r2SCAN meta-GGA predicts that a (111) slab of MgCu2-type SrAl₂ [Fd3̄m] (Al-terminated, with Sr beneath and, on the other side, Sr-terminated, with 3 Al beneath) has an avg. surface energy γ_s of 0.85 J/m2 and an average of the principal surface stresses (mean of both faces, tension positive) of 1.1 N/m.

r2SCAN meta-GGA predicts that a (101̄0) slab of Zn₄InGaO₇ [P6₃/mmc] (Zn₂GaO₄-terminated, with Zn₄In₂O₆ beneath) has a position of filled surface states above the valence band edge of 0.62 eV and a mean in-plane tensile surface stress of 0.2 N/m.